| Formula | Symmetry | System | Theory | Frequency below which heat is carried in 100 nm grains (50%) [cm-1] | Frequency below which heat is carried in 100 nm grains (90%) [cm-1] |
|---|---|---|---|---|---|
| Cr$_{3}$(PO$_{4}$)$_{2}$ | P2$_{1}$/c | 300 K | r2SCAN+U | 85 | 213 |
| SrGeSeO$_{6}$ | P312 | 600 K | r2SCAN | 95 | 322 |
| CaSi$_{2}$B$_{2}$O$_{8}$ | P-1 | 600 K | r2SCAN | 154 | 759 |
| Zn2TaN3 | Cmc21 | at 600 K | r2SCAN | 79 | 170 |